First-principles data

r²SCAN run on Ir (Fm-3m, #225), Cl–vacancy complex (remark: not checked against measurements; the small cell strains the interstitial, raising its energy) finished: base-10 logarithm of the number of vacancies per host atom needed to bind half of the chlorine atoms at 100 °C = -76.3, base-10 logarithm of the number of vacancies per host atom needed to bind half of the chlorine atoms at 400 °C = -43.0, base-10 logarithm of the number of vacancies per host atom needed to bind half of the chlorine atoms at 800 °C = -27.6
DD-RSH-CAM run on sphalerite ZnSe, F_i (remark: a lower state may be missing; this method missed its lab check) finished: ε(−/+) − Ev = 0.61 eV, Ec − ε(−/+) = 2.47 eV
HSE06 on r²SCAN geometries run on amorphous indium-zinc oxide (1:5 In:Zn), O atom (neighbours In at 2.18 Å (which has 6 O), Zn at 2.18 Å (4 O), Zn at 2.20 Å (5 O), In at 2.31 Å (5 O), In at 2.34 Å (6 O); H at 2.30 Å; 2.3 Å from the defect) at interstitial H (charge 0; as H on metal; nearest metals Zn at 1.7 Å, Zn at 2.2 Å, Zn at 2.6 Å, In at 2.6 Å and Zn at 2.6 Å) (remark: a learned potential made the glass; this form is never the stable one in HSE06) finished: ¹⁷O a_iso = -47.7 MHz, principal value of A(¹⁷O) with the smallest magnitude = -25.0 MHz, intermediate-magnitude principal component of the oxygen-17 hyperfine interaction = -25.1 MHz, ¹⁷O hyperfine coupling Azz (largest-magnitude principal value) = -93.1 MHz
r²SCAN run on N/Cu(110) (fcc) with one N adatom per cell, surface unit cell of area 108 Å² finished: mean Cu-N bond length at the interface with the substrate, added-atom bonds only = 1.99 Å